When the (111) surface of L12 ScPt3 (Pm-3m) (ending in ScPt3 over ScPt3) is calculated with DFT-r2SCAN, the isotropic surface stress f (tensile positive) is 2.5 N/m.
We ran DFT-HSE06 on the epsilon-Bi2O3 (1 1 0) surface (terminated by BiO over BiO and 2 O, from the bulk band edges) and found that its ionization potential (IP) is 5.7 eV.
When Li on Sr's site in Sr3In2P4 (Pnnm) (site 4g at 0.29 0.2 0) is calculated with r²SCAN+rVV10 with HSE06 band edges, the (0/-) CTL above the VBM is 0.02 eV and the (0/-) CTL below the CBM is 1.31 eV.
When La on the Cu site (LaCu) in CuLa3GeS7 (P6_3, no. 173) (in the growth that favours it most) is calculated with r²SCAN with HSE06 band edges, the energy of formation for net charge +2 with the electron chemical potential at the VBM is -0.12 eV.
When C12H12ErNaO12 (C222_1, no. 20) is calculated with r²SCAN+rVV10, the rigid-layer exfoliation energy is 247.9 meV Å⁻², the interlayer distance in the bulk crystal is 15.11 Å and the nearest atom-pair distance across the interlayer gap is 1.60 Å.
When the TaCu3Te3Se (0001) surface (R3m, no. 160) (terminated by 3 Cu over Se, from the bulk band edges) is calculated with r²SCAN+rVV10, the electron affinity (EA) is 4.3 eV.
We ran DFT-r2SCAN on a random alloy of BaMg0.5Ag1.5Ge2 (I4/mmm) and found that its E_mix is -3.1 meV per atom, its regular-solution interaction parameter is -0.041 eV per shared site, its net spin magnetic moment per atom is 0.00 μB per atom, its density is 6.49 g cm⁻³ and its excess volume over the linear Vegard interpolation between end members is -0.3 %.
We ran r²SCAN with HSE06 band edges on interstitial O in CaZn3O4 (Cm) (remark: further charges may be stable) and found that its emission bandwidth at 300 K for electron capture by a center of charge +1 is 0.73 eV.
When the (100) surface of Ta4C3N (Pm-3m) (ending in Ta2C2 over Ta2CN and, on the other side, ending in Ta2CN over Ta2C2) is calculated with DFT-r2SCAN, the γ_avg is 1.57 J m⁻² and the average tensile surface stress (τ11 + τ22)/2 is 4.4 N/m.
When C on P's site in rock-salt LaP (Fm-3m) is calculated with DFT-HSE06 (remark: further charges may be stable), the (3+/2+) CTL above the VBM is 0.13 eV, the (3+/2+) CTL below the CBM is 0.00 eV, the (2+/+) CTL above the VBM is 0.13 eV, the (2+/+) CTL below the CBM is 0.00 eV, the (+/0) CTL above the VBM is 0.13 eV and the (+/0) CTL below the CBM is 0.00 eV.
We ran r²SCAN with HSE06 band edges on Ba3NF3 (P2_1/m, no. 11) and found that its p-type doping limit above the VBM is 1.12 eV and its EC − EF at the n-type dopability limit is 0.36 eV.
We ran r²SCAN with HSE06 band edges on a Co atom occupying a Sc lattice site (Co_Sc) in scandium vanadium oxide ScVO4 (Cmcm, no. 63) (in the growth that favours it most) (remark: further charges may be stable) and found that its formation energy with the Fermi level at midgap is 0.79 eV.
When S on As's site next to Si on Ga's site in zinc-blende GaAs (F-43m) is calculated with DFT-HSE06, the pair binding energy (positive if bound) for Fermi level at the valence band maximum is -0.62 eV, the pair binding energy (positive if bound) for Fermi level in the middle of the gap is -0.62 eV, the pair binding energy (positive if bound) for Fermi level at the conduction band minimum is 0.05 eV and the pair binding energy (positive if bound) for neutral pair from neutral constituents is 0.05 eV.
When Zn on the Se site (ZnSe) in magnesium zinc selenide MgZnSe2 (P-4m2, no. 115) is calculated with DFT-HSE06 (remark: further charges may be stable), the ZPL position for hole capture by a center of charge +1 is 1.65 eV, the E_rel (h⁺ capture at q = +1) is 0.75 eV, the luminescence band maximum for radiative capture of a hole by the defect with charge +1 is 0.90 eV and the spectral width of the emission at T = 300 K (h⁺ capture, initial q = +1) is 0.48 eV.
When the intermetallic Ca2Cu2Al3 (0 0 1) surface (C2/m, no. 12) (terminated by Al over Cu and, on the other side, terminated by Cu over Ca) is calculated with DFT-r2SCAN, the γ_avg is 1.17 J m⁻² and the average tensile surface stress (τ11 + τ22)/2 is 0.6 N/m.
We ran r²SCAN with HSE06 band edges on interstitial Pb in PbUO4 (Pbcm) (remark: further charges may be stable) and found that its emission bandwidth at 300 K for electron capture by a center of charge +4 is 0.48 eV.